Computed values

crystal; space group; method; formation energy from the elements [eV per atom]
CoPtGeSi3; R3m; HSE; -0.36